{"compound": "isolated slab with 6 metal-atom layers built from bulk P21/c HfO₂ in the (1̄11) orientation", "system": "bare, doped with 1 La for Hf and 1 F for O per 44 Å² cell, dopants in the second cation layer", "method": "r²SCAN on r²SCAN+rVV10 geometries", "remark": "the same calculation in r2SCAN+rVV10 missed its lab check", "segregation energy, E(La at site) − E(La at slab centre) [eV per La]": -0.156}